{"compound": "Mg3Zn5O8", "space_group": "Pm", "method": "DFT (PBE)", "remark": "doubtful: it includes the strain energy of another functional's geometry", "formation energy per atom [eV per atom]": -2.02}
{"compound": "ordered InP₀.₇₅As₀.₂₅", "space_group": "Amm2, orthorhombic", "method": "optB88-vdW", "formation energy per atom [eV per atom]": -0.22}
{"compound": "MnFe2PdNi12", "space_group": "R-3m", "method": "PET-OMat-S (machine-learned potential)", "formation energy per atom [eV per atom]": -0.06}
{"compound": "BrK₃Mo₂O₇", "space_group": "P6₃/mmc, hexagonal", "method": "RPBE", "remark": "doubtful: it includes the strain energy of another functional's geometry", "formation energy per atom [eV per atom]": -1.98}